Task: estimate the r2SCAN+rVV10 result for the (101̄3) MoP₂S₂ surface (space group P3m1) (remark: may be polar).
Answer: E_surf 1.03 J/m2

Q: What does DFT (r2SCAN) give for B₄CoSc (space group Cmmm)?
A: The mass density is 4.76 g/cm³, the cohesive energy Ec is 6.24 eV per atom and the DOS(EF) is 0.265 per eV per atom.

Task: estimate the DFT (r2SCAN) result for the (010) Bi₂F₁₀K₂Tl surface (space group Pmmm).
Answer: E_surf 0.22 J/m2

Q: What does DFT (r2SCAN) give for Sc3VFe5 (space group R-3m)?
A: The maximum local moment m_max is 2.59 Bohr magnetons, the saturation magnetisation μ_0M_s is 0.52 T and the absolute spin polarisation at the Fermi level is 7 %.

Task: estimate the r2SCAN+U result for Fe₃KMo₂O₁₁ (space group P321).
Answer: total magnetic moment per atom 0.00 μ_B/atom

Q: What does r2SCAN+rVV10 give for Cr₂N₂Nb (space group C2/m)?
A: The ΔEf is -0.63 eV per atom.

Task: estimate the DFT (r2SCAN) result for Cr₆Ru (space group I4/mmm).
Answer: mean atomic volume 12.9 Å^3/atom

Q: What does DFT (r2SCAN) give for HfS₅SnSr (space group C2/m)?
A: The ΔEf is -1.47 eV per atom.

Task: estimate the DFT (r2SCAN) result for AuMoN (space group P2₁/m).
Answer: maximum local moment m_max 0.90 Bohr magnetons, saturation magnetisation μ_0M_s 0.00 T, absolute spin polarisation at the Fermi level 0.00 % and energetic preference for ferromagnetism over the lowest-lying alternative ordering -75 meV per magnetic atom

Q: What does DFT (r2SCAN) give for the (102) surface of Zr4V3CrAs4 (space group P21/m)?
A: The vacuum work function is 3.89 eV.

Q: What does DFT (r2SCAN) give for Cs3Ag3Bi2 (space group I-43m)?
A: The mass density is 5.97 g/cm³, the decomposition energy (negative if stable) is 152 meV/atom and the cohesive energy Ec is 2.10 eV per atom.

Task: estimate the DFT (r2SCAN) result for the (112̄0) facet of sodium ferrite (NaFeO₂) (space group P31c) (remark: perhaps lowered by a distortion).
Answer: E_surf 0.75 J/m2

Q: What does DFT (r2SCAN) give for Ca₃InP₄Ru (space group Cm)?
A: The mass density is 3.90 g/cm³, the decomposition energy (negative if stable) is 31 meV/atom, the cohesive energy Ec is 4.21 eV per atom and the DOS(EF) is 0.16 per eV per atom.

Task: estimate the DFT (r2SCAN) result for Co₄Pt₃Rh (space group Pmm2).
Answer: mean atomic volume 13.1 Å^3/atom

Q: What does DFT (r2SCAN) give for the (0001) surface of Nb3VN4 (space group P63/mmc)?
A: The vacuum work function is 3.61 eV.

Q: What does r2SCAN+rVV10 give for AlMoNbO₇ (space group P2₁/c)?
A: The calculated smallest direct gap is 3.16 eV.

Task: estimate the DFT (r2SCAN) result for H₅LiNa₄ (space group Immm).
Answer: ΔEf -0.30 eV per atom

Q: What does derived from r2SCAN and from diffusion Monte Carlo on cohesion (with LDA's fixed nodes) give for aluminum orthoborate (AlBO₃) (space group P2₁/c)?
A: The cohesive energy per unit volume from diffusion Monte Carlo is 0.858 eV/Å³.

Q: What does r2SCAN+U give for the (10-14) surface of MgNiO2 (space group R-3m)?
A: The E_surf is 1.11 J/m2.

Task: estimate the DFT (r2SCAN) result for GaMn₄Ni₃ (space group P4/mmm).
Answer: ΔEf -0.26 eV per atom

Q: What does r2SCAN+U give for the (010) triclinic nickel metavanadate surface?
A: The VBM depth below vacuum is 7.80 eV.

Q: What does hybrid DFT (HSE06) give for CdGaITe₂ (space group Cm)?
A: The calculated smallest direct gap is 1.97 eV and the bandgap calculated with spin–orbit coupling (SOC) is 1.69 eV.

Q: What does r2SCAN+rVV10 give for La2ZnNiS5 (space group Pnma)?
A: The mass density is 5.05 g/cm³, the decomposition energy (negative if stable) is 56 meV/atom and the cohesive energy Ec is 5.06 eV per atom.

Q: What does DFT (r2SCAN) give for MgTiNb2 (space group Ibam) (remark: the magnetic order is undecided)?
A: The total magnetic moment per atom is 0.00 μ_B/atom.